Simulation summary

* PtCu3Ag2 (space group P-3m1): EAM (force field) bulk modulus B 122 GPa